Calculated properties

a 6-atom Ni cluster on Si(111), with one CH3 on each top Si atom, lowest form found, unreacted with the surface
functional: HSE06+D3(BJ)//r2SCAN+rVV10
remark: the same calculation in r2SCAN+rVV10 missed its lab check; may include a change of the surface itself; an atom lies within the surface; a larger cell may hold a lower, longer shape; rests on an intact structure that is metastable against reacting with the surface; the flat form isn't level
average binding energy per atom of the supported cluster, free-atom reference (positive = bound): 2.95 eV
fragmentation energy into adsorbed clusters of 4 and 2 atoms: 0.65 eV